crystal; symmetry; case; method; result; measured
NiRhAs; P4mm; -; r2SCAN meta-GGA; "density 9.62 g/cm3; energy relative to the most stable decomposition products 217 meV atom⁻¹; cohesion energy 4.53 eV/atom; N(EF) 0.28 per eV per atom"; NiRhAs (zaccariniite, Cu2Sb type, P4/nmm): density = 10.09 g/cm³ (synthetic, directly measured)
La₄N₃; R-3m; -; r2SCAN+rVV10; "density 6.51 g/cm3; energy relative to the most stable decomposition products -5 meV atom⁻¹; cohesion energy 5.85 eV/atom; N(EF) 0.45 per eV per atom"; -
Ni₆Zn₅Al; C2/m; -; r2SCAN meta-GGA; average volume per atom 11.6 Å^3/atom; -
Ti₈CN₇; Fm-3m; -; r2SCAN meta-GGA; "density 5.36 g/cm3; energy relative to the most stable decomposition products 1 meV atom⁻¹; cohesion energy 6.75 eV/atom; N(EF) 0.38 per eV per atom"; -
InNb₂S₄; Imm2; -; r2SCAN+rVV10; B0 50 GPa; -
K₂Pt₄As₂P; I-4m2; -; r2SCAN meta-GGA; "modulus of elasticity in shear 42 GPa; Young's modulus 112 GPa"; -
Mn₁₁Pb₈; Pnma; (100) facet; RPBE; non-dissociative N₂ adsorption energy with the RPBE functional -0.68 eV; -
Zr2PSe2; R-3m; -; r2SCAN+D4; B0 46 GPa; -